Computed values

Q: What does r²SCAN on HSE06 geometries give for Ca on Ga's site next to N on O's site in β-Ga2O3 (C2/m) (charge +3, spin 1/2, on the O site with 3 Ga at a mean 1.91 Å and the Ga site with 6 O at a mean 2.00 Å, about C1 symmetry, nucleus: Ga with 5 O at 1.84 to 2.15 Å, 2.72 Å from the atom with the most spin) (remark: the isotropic part lacks core polarization; in a test radical the isotropic part was over 25% off the all-electron value)?
A: The Fermi contact term for ⁶⁹Ga is 19.7 MHz and the Ga-69 dipolar hyperfine constant A_dip (A∥ = A_iso + 2A_dip) is 2.12 MHz.

Q: What does HSE06 give for Ca on Ga's site next to F on N's site in wurtzite GaN (P63mc) (charge 0, spin 1/2, about C1 symmetry, nucleus: Ga with 4 N at 1.93 to 1.95 Å, 3.12 Å from the atom with the most spin) (remark: this charge is never the stable one; the isotropic part lacks core polarization)?
A: The Fermi contact term for ⁶⁹Ga is 88.3 MHz and the Ga-69 dipolar hyperfine constant A_dip (A∥ = A_iso + 2A_dip) is 4.11 MHz.

Task: estimate the PBEsol on HSE06 geometries result for the (Si(Ga)–O(As)) defect complex in zinc-blende gallium arsenide (charge -1, spin 1/2, about Cs symmetry, nucleus: Ga with 4 As at 2.44 to 2.46 Å, 4.37 Å from the atom with the most spin, mean of 2 alike) (remark: this charge is never the stable one; not a gapped ground state in this method; the isotropic part lacks core polarization).
Answer: Fermi contact term for ⁶⁹Ga 86.2 MHz and Ga-69 dipolar hyperfine constant A_dip (A∥ = A_iso + 2A_dip) 1.72 MHz